Simulation summary

monoclinic HfO2, tantalum in an interstitial position, lowest-energy configuration for each charge state by hybrid DFT (HSE06) (remark: the supercell may bias an open shell's anisotropy; not checked against measurements) → (+1/0) charge transition level above the VBM at -1.5% hydrostatic volume change 4.619 eV, (+1/0) charge transition level above the VBM at +1.5% hydrostatic volume change 4.652 eV, CTL (+1/0) referenced to the valence band edge, -2% in-plane biaxial strain on (001) 4.816 eV, CTL (+1/0) referenced to the valence band edge, +2% in-plane biaxial strain on (001) 4.529 eV, thermodynamic transition level ε(+1/0) relative to the valence band maximum, uniaxial stress along [100] giving -1% strain 4.685 eV, thermodynamic transition level ε(+1/0) relative to the valence band maximum, uniaxial stress along [100] giving +1% strain 4.573 eV